- interstitial hydrogen near the SiO2/Si(001) heterointerface, 0.6 Å deep into amorphous SiO2 (interface 1), Q = +1 bonded to 2 Si, Q = -1 bonded to 1 Si, Fermi level at the Si valence band maximum, with respect to H2 molecules: r2SCAN (remark: one site in one model; its depth differs with its charge; not checked against measurements) E_form(q = +1) 0.60 eV
- O_i near the a-HfO2/a-InGaZn4O7 interface, 0.1 Å into the amorphous InGaZn4O7 from interface 2, bonded to 2 O at charge +2, bonded to 1 Ga + 1 Hf + 1 Zn at charge -2, Fermi level at the VBM of amorphous InGaZn4O7, against O2 molecules: HSE06 (remark: one site in one model; not converged with the cell's size; not checked against measurements) E_form(q = -2) 4.26 eV
- SiH2Cl adsorbed on Si-terminated Mo3Si(110) precovered with 8.9 Cl per nm², 1.35 nm² cell: RPBE//rev-vdW-DF2 (remark: the same calculation in rev-vdW-DF2 missed its lab check on clean surfaces) energy of formation from SiH4(g), HCl(g) and H2(g) 1.17 eV, coverage-induced change in adsorption energy from the clean surface (positive if weaker) 2.52 eV
- S-on-O substitution near the interface between an amorphous HfO2 overlayer and a WS2 monolayer, 3.0 Å into the amorphous HfO2 from interface 1, at a site bonded to 3 Hf, Fermi level at the VBM of monolayer WS2, against orthorhombic S8 and O2 molecules: HSE06+D3(BJ) (remark: one site in one model; includes a wider rearrangement of the stack; not checked against measurements) E_form(q = +1) 4.14 eV
- atomic H adsorbed on Si-terminated MnP-type RhSi(011) (axes b < a < c) precovered with 12.6 Si per nm², slab cell with a surface area of 1.58 nm²: optB88-vdW//rev-vdW-DF2 (remark: the same calculation in rev-vdW-DF2 missed its lab check on clean surfaces; the search may have missed a lower arrangement of the layer) reaction energy of formation from gaseous H2 -0.35 eV, coverage-induced change in adsorption energy from the clean surface (positive if weaker) -0.04 eV
- HCO adsorbed on a (0001) ruthenium surface already carrying 2.5 acetylacetonate groups per square nanometer, 1.59 nm² cell, acac: acetylacetonate: rev-vdW-DF2 (remark: this method missed its lab check on clean surfaces; an adsorbed state may be short-lived) energy of formation from CH4(g), H2O(g) and H2(g) 1.17 eV
- CHCHCCHCH on Ir(100): r2SCAN+rVV10//rev-vdW-DF2 (remark: the same calculation in rev-vdW-DF2 missed its lab check) formation energy with CH4(g) and H2(g) as reference states 3.28 eV
- O vacancy near the interface of SiO2 on Si0.5Ge0.5(001) strained to Si, interface 1, 1.8 Å into a-SiO2, site CN = 2 (Si), ε_F at VBM of Si0.5Ge0.5, μ set by the O2 molecule: HSE06 (remark: one site in one model; not checked against measurements) E_form(q = 0) 5.13 eV
- SiH3SiH2 adsorbed on Ni/Si-terminated NiSi(111) precovered with 1.3 iPr-amd per nm², 1.54 nm² cell, iPr-amd: N,N'-diisopropylacetamidinate: optB88-vdW//rev-vdW-DF2 (remark: the same calculation in rev-vdW-DF2 missed its lab check on clean surfaces) formation energy with SiH4(g) and H2(g) as reference states -1.13 eV
- interstitial H near the interface of ZrO2/SiO2 on Si(001), 2.0 Å into the amorphous ZrO2 from interface 3, the second interface of SiO2 with ZrO2, bonded to 1 O at charge +1, bonded to 2 Zr at charge -1, Fermi level at the VBM of Si, against H2 molecules: HISS (remark: one site in one model; not converged with the cell's size; its depth differs with its charge; not checked against measurements) E_form(q = -1) 1.01 eV
- TiCpCl2 adsorbed on Si/Ti-terminated Ti5Si3(0001): r2SCAN+rVV10//rev-vdW-DF2 (remark: the same calculation in rev-vdW-DF2 missed its lab check; run without spin, with rev-vdW-DF2's change with spin added; the program warned about an electronic state; an adsorbate's ring lies on the surface, and has nearly left its metal) formation energy w.r.t. Ti(s) + CH4(g) + HCl(g) + H2(g) -0.78 eV
- C on Si's site near the interface of Al2O3 on 4H-SiC(0001), 1.0 Å into the 4H-SiC from interface 1, the Si face, (0001), of 4H-SiC against Al2O3, at a site bonded to 3 C + 1 O, Fermi level at the VBM of 4H-SiC, against graphite and Si: HSE06 (remark: one site in one model; includes a wider rearrangement of the stack; not checked against measurements) E_form(q = +2) 4.23 eV, E_form(q = 0) 4.11 eV, E_form(q = -1) 7.76 eV
- an O vacancy near the interface of orthorhombic HfO2(100) on amorphous SiO2, 5.9 Å into the amorphous SiO2 from interface 2, at a site bonded to 2 Si, Fermi level at the VBM of orthorhombic HfO2, against O2 molecules: HSE06 (remark: one site in one model; not checked against measurements) E_form(q = +2) 1.96 eV, E_form(q = +1) 4.31 eV, E_form(q = 0) 5.02 eV
- V_As near the interface of coherently strained In0.5Al0.5As on In0.5Ga0.5As(001), 5.1 Å into the In0.5Al0.5As from interface 1, at a site bonded to 2 Al + 2 In, Fermi level at the VBM of In0.5Ga0.5As, against grey As: HSE06 (remark: one site in one model; the defect moves or rebonds away from this site; not converged with the cell's size; not checked against measurements) E_form(q = -3) 6.50 eV
- Rh(chd) adsorbed on Rh(100), chd: 1,3-cyclohexadiene: optB88-vdW//rev-vdW-DF2 (remark: the same calculation in rev-vdW-DF2 missed its lab check) formation energy referenced to solid Rh and gas-phase CH4 and H2 4.79 eV
- N on O's site near the interface of Al2O3 on GaN(0001), 1.1 Å into the amorphous Al2O3 from interface 2, the N face, (000-1), of GaN against Al2O3, at a site bonded to 3 Al, Fermi level at the VBM of GaN, against N2 molecules and O2 molecules: HSE06 (remark: one site in one model; not checked against measurements) E_form(q = +1) 4.18 eV, E_form(q = 0) 4.80 eV, E_form(q = -1) 6.72 eV
- Al(N,N'-dimethylacetamidinate)(CH3) on Al-terminated Ni2Al3(10-11), Me-amd: N,N'-dimethylacetamidinate: rev-vdW-DF2 (remark: this method missed its lab check) formation energy w.r.t. Al(s) + CH4(g) + NH3(g) + H2(g) 1.79 eV
- H_i near the a-La2O3/a-SiO2 interface, 1.6 Å into amorphous La2O3 from interface 1, bonded to 1 La + 1 O at charge +1 and to 3 La at charge -1, E_F at the VBM of amorphous La2O3, vs H2 molecules: HISS (remark: one site in one model; not converged with the cell's size; its depth differs with its charge; not checked against measurements) E_form(q = -1) 4.14 eV
- interstitial H near Si3N4 on polar GaN faces, 3.7 Å into the GaN from interface 1, the Ga face, (0001), of GaN against Si3N4, bonded to 1 N at charge +1, bonded to 2 Ga at charge -1, Fermi level at the VBM of GaN, against H2 molecules: HISS (remark: one site in one model; its depth differs with its charge; not checked against measurements) E_form(q = -1) 5.43 eV
- Hf(cyclo[CCHCHCHCH])(N(CH3)2)3 adsorbed on Hf/N-terminated HfN(100): r2SCAN+rVV10//rev-vdW-DF2 (remark: the same calculation in rev-vdW-DF2 missed its lab check; an adsorbate's ring lies on the surface, and has nearly left its metal) formation energy w.r.t. Hf(s) + CH4(g) + NH3(g) + H2(g) 6.47 eV
- atomic H adsorbed on Ru/Si-terminated CsCl-type RuSi(110) precovered with 14.4 H per nm², slab cell with a surface area of 0.97 nm²: rev-vdW-DF2 (remark: this method missed its lab check on clean surfaces) reaction energy of formation from gaseous H2 -0.05 eV, coverage-induced change in adsorption energy from the clean surface (positive if weaker) 0.17 eV
- NH2NH on C6H6-precovered Mo(110) (1.1 C6H6/nm²), slab cell with a surface area of 1.75 nm²: optB88-vdW//rev-vdW-DF2 (remark: the same calculation in rev-vdW-DF2 missed its lab check on clean surfaces) formation energy with NH3(g) and H2(g) as reference states -0.30 eV
- F_O defect in a-Ga-Zn-O (Ga/Zn = 5/1), O site with bonds to Ga (1.81, 1.92 Å) and Zn (2.02 Å) before defect formation, ε_F at the CBM, μ = ½E(F2) and ½E(O2): HSE06 (relaxed in HSE06) (remark: a learned potential made the glass; not checked against measurements; one site in one model; the ion has left its site, so it's more like an interstitial near a neutral vacancy) E_form, charge state -1 0.40 eV
- Ga_i near the a-Al2O3/a-InGaZn4O7 interface, 4.6 Å into the amorphous Al2O3 from interface 2, bonded to 4 O at charge +3, bonded to 1 O at charge +1, Fermi level at the VBM of amorphous InGaZn4O7, against α-Ga: r2SCAN (remark: one site in one model; not checked against measurements) E_form(q = +2) -1.83 eV, E_form(q = +1) -0.23 eV